Calculated properties

Task: estimate the GGA-PBE result for Ge₂SSe₃ (space group C2, monoclinic) (remark: doubtful).
Answer: orientationally averaged effective hole mass (harmonic average) 0.539 mₑ

Q: What does BLYP give for HfZrO₄ (space group Pc, monoclinic)?
A: The orientationally averaged effective hole mass (harmonic average) is 1.880 mₑ.